Computed values

Compound  Space group  System  Method  Remark  Result
amorphous indium gallium zinc oxide with an atomic ratio of In:Ga:Zn = 2:1:3  -  O atom (bonded to 1 In, 1 Ga and 1 Zn; 3.45 Å from the defect) at an O vacancy holding one H (charge -1; as H on metal; the missing O was bonded to 2 In, 1 Ga and 1 Zn; nearest metals In at 1.8 Å, In at 2.2 Å, Ga at 2.4 Å, Zn at 2.8 Å and Zn at 3.4 Å)  LAK on r2SCAN geometries  such values missed their lab check; a learned potential made the glass; it may ionize in a larger cell; metals trap two of the electrons, and in HSE06 such forms are almost never as stable as charge +1; includes a lasting rearrangement of the glass  ¹⁷O quadrupolar coupling constant C_Q 4.95 MHz
bare (110) surface of InAs  -  band of the rock of CH3 bonded to Si (mixed with the antisymmetric Si-C stretch of CH3 bonded to Si; the 3rd highest in wavenumber of 3 such; 2 modes per cell) at the reacting site after the step SiMe3(NMe2) → SiMe3* + NMe2*, computational cell 1.6 nm² in area  r2SCAN+rVV10  the product may have lower forms  contribution of the assigned motion to the band 73 %
cubic ordered AlSb₀.₇₅As₀.₂₅  P-43m  vanadium dopant on an Al site, alloy with an ordered atomic arrangement  DD-RSH-CAM  this method missed its lab check on levels  0–0 transition energy for electron capture starting from charge state 0 0.82 eV; structural relaxation energy after a defect of charge 0 captures an electron 0.18 eV; average phonon energy for electron capture in charge state 0 26 meV; lower bound on the HR factor for electron capture at charge 0 7.0; classical electron capture barrier ΔEb (initial charge 0) 0.57 eV; PL band maximum ħω_max for radiative capture of a CBM electron in charge state 0 0.64 eV
the aqueous cleavage of the Ge-Si bond of GeH2(SiH3)-SiH3 (a cluster model of SiGe) by water  -  1 further explicit water, in pure water, direct path with no adduct  ωB97M-V/SMD//B3LYP-D4  this method missed its lab check; the change with temperature is unreliable; ωB97M-V's barriers for Ge and SiGe are far above those from measured etch rates  Gibbs energy of activation at 80 °C taken as the largest increase from the reactants or any preceding minimum 214.4 kJ mol⁻¹; decadic logarithm of the Eyring–Polanyi rate per bond in s⁻¹ at 80 °C in neat water -18.9; Gibbs energy of activation at 160 °C taken as the largest increase from the reactants or any preceding minimum 224.3 kJ mol⁻¹; decadic logarithm of the Eyring–Polanyi rate per bond in s⁻¹ at 160 °C in neat water -14.1
reaction Ir(hfac)(CO)2(g) + 1/2 SiH4(g) → Ir(s) + 1/2 SiH3OC(CF3)(CHC(CF3)(O))(g) + 1/2 Hhfac(g) + 2 CO(g)  -  Hhfac: hexafluoroacetylacetone (enol), hfac: hexafluoroacetylacetonate  r2SCAN+rVV10//rev-vdW-DF2  this method missed its lab check, putting depositions too far uphill  reaction energy from total electronic energies 1.05 eV; Gibbs reaction energy at 200 °C, all gases at 1 bar each -0.17 eV; Gibbs reaction energy at 300 °C, all gases at 1 bar each -0.41 eV; Gibbs reaction energy at 400 °C, all gases at 1 bar each -0.64 eV
cubic Mo  Im-3m  pair of substitutional tungsten (replacing molybdenum) and interstitial oxygen atoms, cell with 108 lattice sites, defect–defect distance 4.85 Å, 1 bridging host atom, O 6-fold coordinated to Mo  DFT-r2SCAN  -  relaxation volume change ΔV_rel on pairing 0.0 Å³; largest displacement among the host lattice atoms 0.37 Å; QTAIM atomic charge q(W) -0.12 e; nearest W–Mo separation 2.69 Å; off-center displacement of W 0.12 Å; QTAIM atomic charge q(O) -1.28 e
alpha-Al₂O₃  R-3c  N dopant on an O site, net spin moment: 0 μB for charge +1, 1 μB for charge 0  DD-r2SCAN + one-dimensional multiphonon theory with HSE06 coupling  the spin is unsure; a lower electronic state was found; one vibration describes it poorly; from an extrapolated curve; other routes probably dominate; such values missed their lab check badly, and real capture can be far faster  electron-capture cross section of the +1 charge state at room temperature, direct multiphonon process 9.3e-17 cm²
rutile O₂Sn  -  complex formed by an Al dopant on a Sn site and a N dopant on an O site, charge -1, spin 1/2, about C2v symmetry, nucleus: Sn with 6 O at 2.04 to 2.07 Å, 4.78 Å from the atom with the most spin  PBEsol on HSE06 geometries  the isotropic part lacks core polarization  a_iso(¹¹⁹Sn) 52.4 MHz; ¹¹⁹Sn dipolar hyperfine coupling T (A∥ = a_iso + 2T) 0.79 MHz
HfSiO4  I41/amd  Sb on Hf's site, charge -2, spin 1/2, about D2d symmetry, nucleus: Si with 4 O at 1.61 to 1.65 Å, 3.03 Å from the atom with the most spin, mean of 2 alike  DFT-HSE06  this charge is never the stable one; the isotropic part lacks core polarization  Si-29 contact hyperfine constant 4.32 MHz; anisotropic HF interaction constant b for ²⁹Si (defined by A∥ = a + 2b) -0.17 MHz
Ru at the Mo(110)/bcc Ta(110) coincidence interface  -  solute coverage 1 atom per 0.63 nm², 9:8 coincidence cell, 19.5° rotation, Ta strained 1.1% and 1.1%  RPBE  not checked against measurements; an idealized interface, with no sites tried inside the Ta; an atom of the conductor has entered the other material  E_seg at the most favorable segregation site, relative to a substitutional site in bulk Mo (negative if bound) -1.21 eV
4H-SiC  P63mc  P on C's site next to a vacancy of C, 4H polytype, charge +1, Cs symmetry, atom: the defect's P, with 4 Si as neighbours  DFT-r2SCAN  -  largest eigenvalue of the on-site force-constant matrix (all other atoms held fixed) 24.9 eV/Å²; on-site force constant along the intermediate principal axis (all other atoms fixed) 22.9 eV/Å²; self-force constant along the softest principal axis with the rest of the lattice frozen 20.8 eV/Å²
a Ge vacancy near the interface of SiO2 on Si0.5Ge0.5(001) strained to Si  -  4.9 Å into the Si0.5Ge0.5 from interface 1, at a site bonded to 2 Ge + 2 Si, Fermi level at the VBM of Si0.5Ge0.5, against Ge  HISS  one site in one model; the defect moves or rebonds away from this site; its rebonding leaves an atom further out short of a bond; not converged with the cell's size; not checked against measurements  formation energy, charge state -2 4.87 eV
In(NH₂)₂(NH₃)-NHIn(NH₂)₂(NH₃) + H₂O₂(aq) In-N bond-cleavage step without O-O scission, on a cluster model of InN  -  extra explicit waters: 3, etchant: 1 M, path: new group binds to the metal first  ωB97M-V/C-PCM//B3LYP-D4  this method missed its lab check; the change with temperature is unreliable; the metal has fewer neighbors than in many solids, so may react far more easily than its film; the metal may hold too few waters; ωB97M-V's barriers on metals are below measured ones; forms with a further bridge, which can be much lower, were left out  log10 of the reaction rate per bond in 1/s from the Eyring equation at 80 °C with 1 M etchant 5.7
bare anatase TiO2(001)  -  recoil ejection of O from the surface, kick along the outward normal to the O atom, which has 2 O-Ti bonds to the surface and lies 0.01 Å below the highest atom, 1.28 nm² cell at 0 K, one trajectory after a recoil of 10.17 eV  r2SCAN molecular dynamics  -  O height change z(59.25 fs) − z(0) 3.56 Å; O height change z(73.99 fs) − z(0) 4.01 Å
otherwise H-passivated Si(001)-(2×1) surface  -  band of the umbrella of CH3 bonded to Ge (one mode per cell) at the reacting site after the step SiH3CH3(g) → SiH3* + CH3* (at neighbouring atoms of two dimers in one row (bare Ge and bare Ge)), computational cell 2.4 nm² in area  r2SCAN+rVV10  not checked against measurements; the product may have lower forms  out-of-plane IR intensity per cell 1.4 km/mol
solid Ba(C11H21N2)2 (C11H21N2 has SMILES CC(=CC(C)=NC(C)C)[N-]C(C)C)  -  molecular solid, C2/c, 2 f.u. per primitive cell, assumed isostructural with the strontium analogue  rev-vdW-DF2  this method missed its lab check on differences between like compounds; melting and decomposition are ignored; this method overstates metal-organics' vapor pressures, on average over tenfold; a very soft mode may overstate the entropy and pressure; this functional's sublimation energies depend on the pseudopotentials  log10 vapour pressure (Pa) at 25 °C -6.1; log10 vapour pressure (Pa) at 125 °C 0.4; log10 vapour pressure (Pa) at 175 °C 2.5; log10 vapour pressure (Pa) at 225 °C 4.2; sublimation temperature T_sub at a vapour pressure of 1 mmHg 438 K
Ru(0001) with one hcp-bound O atom per four top-layer Ru atoms (2×2 periodicity)  -  F atom (bonded to C; one of 3 alike) of intact adsorbed CF3, adsorbed at an areal density of 0.99/nm²  RPBE ΔSCF on r2SCAN+rVV10 geometries  not checked against measurements  F 1s binding energy shift relative to F bonded to H in gas-phase HF (work function of the adsorbate-free surface added) -3.74 eV
reactant complex of the gas-phase ligand exchange Rh(MeCp)(chd) + AlCl3 → Rh(chd)Cl + Al(MeCp)Cl2  -  singlet; chd: 1,3-cyclohexadiene  ωB97X-D3(BJ)  -  Al–C distance (bond formed in the reaction) 2.17 Å; MBO of the Al–C bond that forms in the reaction 0.58
monoclinic ordered Sc₀.₁₂₅Al₀.₈₇₅N  Cm  Zn interstitial, alloy with an ordered atomic arrangement  DFT-HSE06  a charge may not be stable; a lower state may be missing; not converged with the cell's size; the host's gap may be too narrow; this method missed its lab check  charge-state transition level (2-/-) under the CBM 0.17 eV
(0001) face of wurtzite-structure ZnO after hydroxylation, carrying 5.6 OH bridges per nm²  -  adsorbed product of the step O-H* + Sn(OMe)4 → O-Sn(OMe)3* + MeOH, adsorbed at an areal density of 0.92/nm²  r2SCAN on r2SCAN+rVV10 geometries  the slab has an unscreened polarization field; the product may have lower forms  ΔE_vac (adsorbate-covered minus adsorbate-free surface) 1.05 eV
product complex of the gas-phase protolysis Mo((CH3)3CN)2(N(CH3)2)2 + CH3OH → Mo((CH3)3CN)2(N(CH3)2)(CH3O) + HN(CH3)2  -  S = 0  PW6B95-D3(BJ)//ωB97X-D3(BJ)  not checked against measurements  relative enthalpy at 298 K (vs. separated reactants) -62.2 kJ mol⁻¹
the reaction NH* → H* + N* on Al/Ni-terminated NiAl(110) precovered with 7.5 Al(CH3) per nm²  -  0.94 nm² cell  harmonic transition-state theory on rev-vdW-DF2  this method missed its lab check on clean surfaces' barriers; the barrier may be too high, as the path starts above the reactants' lowest state; the surface itself rearranges; the layer rearranges into a higher form than its reference, and a lower one may exist  lg(k_rev/s⁻¹) at 300 °C, site-normalised, unit coverages -4.4
clean Al(111)  -  ordered monolayer of the phosphonic acid C12H27O3P (R-PO(OH)2 → RPO3* + H2, R = dodecyl)  rev-vdW-DF2  this kind of calculation missed its lab check; at one density or more, the molecules pull a cation off the surface, and may etch it  SAM packing density with the lowest energy per adsorbate (3.63 vs 4.15 vs 4.84) 4.84 molecules/nm²
BSG (Si₃₀B₈O₇₂, B:Si = 4:15)  -  reaction B-O + HCl → B-Cl + H-O of one molecule with one B-O bond, at a representative 1.36 Å B–O bond, attacked B coordinated by 3 O, leaving O by 1 B and 1 Si, B–O–Si angle 149°  transition-state theory on r2SCAN+rVV10  not checked against measurements; the glass is a bond-switching model; may be several orders of magnitude too high; the attacked bond doesn't fully break; no tunnelling or back reaction  lg k at 25 °C (rate constant k in s⁻¹, reactant molecule already beside the bond) -6.0; log₁₀ of the pseudo-first-order rate constant per bond in s⁻¹, in equilibrium with gas at 1 bar and 25 °C -9.1